Formula  Symmetry  System  Method  Remark  Result
BaGeP₂  #122  -  r2SCAN  -  hole mass (harmonic mean over directions) 0.406 m_e; shear modulus (Hill average) 25.64 GPa; Young's modulus (Hill average) 65.97 GPa; elastic constant C11 113.2 GPa; elastic constant C12 51.59 GPa; elastic constant C13 30.70 GPa
As₂AuCs₃K₂  -  (11-20) film, about 9 Å thick (on the ordered crystal's own axes), with Ag for the outermost Au  r2SCAN  -  ionization potential 2.4 eV
IrInO4  I41md  (110) surface, 7.0 Å film  PBEsol  -  surface energy 1.3 J/m²
Ag3AsS4  Pmn21  Te substituting for S (site 1 of 3), 1 in 16  r2SCAN  -  computed gap between filled and empty levels 0.661 eV
HgP₂  #33  -  r2SCAN+D3(BJ)+SOC  -  computed band gap 1.5 eV
Rh₅W₄Zn  #123  (101)-oriented surface, 10.9 Å film  r2SCAN  -  computed band gap 0.0 eV
BrCaHS  #186  Se substituting for Br, 1 in 18  PBEsol  -  substitution energy 2.8 eV
ZrSn2TeSSe4  Cm  -  rev-vdW-DF2  -  energy of formation -0.6 eV per atom
LaMn₆P₈Rh₆Sc  #187  -  PET-OMat-S (machine-learned potential)  -  volume 14 Å³ per atom
Sn₂Ta₅V  #115  -  AM05  -  density of states within about 0.4 eV of the Fermi level 1.090 states/eV per atom
Al₅CdFe  #40  -  PBEsol  -  computed band gap 0.0 eV
HfO₆PbSr₂  #14  (010)-oriented surface, 5.9 Å film  r2SCAN  -  electron affinity 3.1 eV
ordered Mg₀.₅Zn₀.₅S  #62  (001)-oriented surface, 13.7 Å film  HSE06  -  computed band gap 3.3 eV
La3Ir8In  Cm  Au substituting for Ir (site 2 of 4), 1 in 24  r2SCAN  -  density of states within about 0.4 eV of the Fermi level 0.822 states/eV per atom
Cu₂PdY₄Zn  -  (11-20) film, about 7 Å thick ({110} on the underlying cubic axes), with Ag for the outermost Cu  r2SCAN  -  density of states within about 0.2 eV of the Fermi level 0.796 states/eV per atom
Ag₂S₅Sr₂U  #12  -  PBEsol  -  density 5.812 g/cm³; mean distance to the nearest neighbour 2.617 Å; lattice constant a 13.35 Å; lattice constant b 3.994 Å; lattice constant c 9.768 Å; β of the conventional cell 120.0 °
Ag₂Pt₃  #1  neutral vacant Ag site (site 2 of 4), 30-atom cell  PBEsol  -  density of states within about 0.4 eV of the Fermi level 0.895 states/eV per atom
Pt  #225  (311)-oriented surface, 5.9 Å film  BEEF-vdW  -  density of states within about 0.2 eV of the Fermi level 1.322 states/eV per atom
CdI2-type CaI2  P-3m1  sheet, 1 layer  MGGAC  -  electron affinity 2.5 eV
MoTaW₂  #216  -  PBEsol  -  bulk modulus 285 GPa
ordered Hg₀.₄Zn₀.₆S  #8  Ga substituting for Zn (site 3 of 3), 1 in 9  HSE06  doubtful: it includes the strain energy of another functional's geometry  substitution energy 1.3 eV
TiCrN2  P-3m1  In substituting for Cr (site 2 of 2), 1 in 12  PBEsol+DMFT  not the ground state  largest lasting moment of a d shell in the paramagnet 2.950 μB; largest instantaneous moment of a d shell 3.164 μB
SnTe₂  #164  (10-10)-oriented surface, 11.1 Å film  PET-OMat-S (machine-learned potential)  -  surface energy 0.3 J/m²
Sr2CaWN4  Pmn21  Nb substituting for W, 1 in 4  PBEsol  doubtful  net spin moment of the cell 0.319 μB; largest spin moment on one atom 0.096 μB